Formula & Space group & System & Method & Result \\
\hline
ordered K₂S₀.₅Se₀.₅ & P4/mmm & - & r2SCAN & cell parameter a 5.334 angstrom; c-axis length 7.555 angstrom; density ρ 2.066 g/cm³; mean distance to the closest neighbouring atom 3.248 angstrom \\
ordered Na₂Se₀.₂₅S₀.₇₅ & Pm-3m & - & PET-OMat-S (machine-learned potential) & polycrystalline shear wave velocity 2.644 km s⁻¹; Debye temperature Θ_D from the average sound velocity 301.0 K \\
ordered GaP₀.₅Sb₀.₅ & P3m1 & -0.5% uniaxial strain along [1-100] & r2SCAN & volume 24.3 Å^3/atom \\
BaScGeF & P4/nmm & +2% biaxial strain in the (110) plane, other dimensions held & PBEsol & wavenumber of the lowest-lying optical phonon at the Brillouin zone centre (negative if imaginary) 44.86 cm⁻¹ \\